Simulation summary

Q: What does r2SCAN+rVV10 give for the reaction O-H* + ZnEt2 → O-ZnEt* + C2H6 (first ligand exchange) on α-cristobalite SiO2(101) with 2.4 OSi(CH3)3 nm⁻² and 2.4 OH nm⁻² (simulation cell of area 1.63 nm²)?
A: The vacuum-referenced highest occupied level of the reacted slab once any volatile product has desorbed is -6.48 eV, the slab ε_LUMO referenced to the vacuum level (after the step, any evolved gas removed) is -0.92 eV and the change in slab dipole per cell along the outward normal from before to after the step, once any volatile product has left is 0.15 e Å.

Task: estimate the r2SCAN+rVV10 result for the etch step (*Ge)2(*GeH)Ge(OH) + HBr(g) → (*Ge)2GeBr(OH) + *GeH2 (HBr breaking the Ge-Ge dimer bond) on Ge(100)-(2×1) saturated with coadsorbed OH and H (one of each per dimer, OH in a same-side arrangement along the row) (Ge site (starting bonds O 1.80, Ge 2.44, Ge 2.45, Ge 2.51 Å) whose 2.51 Å bond is broken, cell area 1.28 nm²) (remark: its k-points omit Γ, so the gap may be too wide).
Answer: vacuum-referenced highest occupied eigenvalue of the slab prior to the step -5.08 eV and E_LUMO (slab, before reaction, vs. vacuum) -3.68 eV

Task: estimate the r2SCAN+rVV10 result for the etch step (*Ge)SiH3 + *Ge-H → *Ge + *Ge + SiH4(g) (SiH4 leaving, with a neighbour's H; once the site has reacted with 2 H2) on (2×1)-reconstructed Si0.5Ge0.5(100) surface with each dimer atom terminated by one hydrogen atom (initial d(Si-H) = 1.48, 1.48, 1.49 Å and d(Si-Ge) = 2.39 Å at the reacting Si, 2.39 Å bond broken, cell area 1.22 nm²) (remark: its k-points omit Γ, so the gap may be too wide; may include the relief of strain in an etched pit; one random arrangement of the alloy).
Answer: vacuum-referenced energy of the slab's highest occupied state after reaction and desorption of any volatile product -5.17 eV and position of the slab's lowest empty electronic level after the step and loss of any gaseous product (vacuum level set to zero) -4.44 eV

Task: estimate the r2SCAN+rVV10 result for the etch step *Zn + *OH + HBr(g) → *Zn-Br + H2O(g) (HBr turning OH into H2O; once the site has reacted with 1 HBr) on clean wurtzite ZnO(10-10) surface (in-plane cell area of 1.34 nm²).
Answer: vacuum-referenced highest occupied eigenvalue of the slab prior to the step -6.03 eV, E_LUMO (slab, before reaction, vs. vacuum) -4.77 eV, vacuum-referenced energy of the slab's highest occupied state after reaction and desorption of any volatile product -6.18 eV and position of the slab's lowest empty electronic level after the step and loss of any gaseous product (vacuum level set to zero) -4.91 eV

Task: estimate the r2SCAN+rVV10 result for the etch step HF(g) → F (on 1 In) + H (on 1 As) (HF splitting its H-F bond, starting over In and As) on clean InAs(110) surface (in-plane cell area of 1.57 nm²) (remark: its k-points omit Γ, so the gap may be too wide).
Answer: vacuum-referenced highest occupied eigenvalue of the slab prior to the step -5.40 eV and E_LUMO (slab, before reaction, vs. vacuum) -3.72 eV

Q: What does r2SCAN+rVV10 give for the etch step CHF3(g) → CF2 (near the surface, with no covalent bond to it) + F (on 1 Al) + H (on 1 O) (CHF3 breaking its C-F bond) on bare amorphous Al2O3 (1.11 nm² cell) (remark: one patch of a glass that a learned potential made)?
A: The vacuum-referenced highest occupied eigenvalue of the slab prior to the step is -7.20 eV, the E_LUMO (slab, before reaction, vs. vacuum) is -2.90 eV and the change in the slab's outward dipole per simulation cell from the unreacted surface to the products before desorption is 0.21 e Å.

Task: estimate the r2SCAN+rVV10 result for the etch step *La + *OH + HF(g) → *La-F + H2O(g) (HF turning OH into H2O; once the site has reacted with 1 HF) on bare hexagonal La2O3(0001) (1.20 nm² cell).
Answer: vacuum-referenced highest occupied eigenvalue of the slab prior to the step -5.61 eV, E_LUMO (slab, before reaction, vs. vacuum) -1.33 eV, vacuum-referenced energy of the slab's highest occupied state after reaction and desorption of any volatile product -5.73 eV and position of the slab's lowest empty electronic level after the step and loss of any gaseous product (vacuum level set to zero) -1.43 eV

Task: estimate the r2SCAN+rVV10 result for the etch step H(g) → H (on the site's own C), with the surface's Si-C (the named bond) parted, which frees CH4 (the first reaction of H• near the C-Si back bond of (*Si)CH3; once the site has reacted with 2 H2) on 4H-SiC(000-1), with one H on each top C atom (0.98 nm² cell) (remark: on the hexagonally stacked one of this polytype's two terraces).
Answer: vacuum-referenced highest occupied eigenvalue of the slab prior to the step -4.30 eV, E_LUMO (slab, before reaction, vs. vacuum) -1.42 eV and out-of-plane dipole change per cell at the transition state (relative to the surface before reaction, positive outwards) -0.31 e Å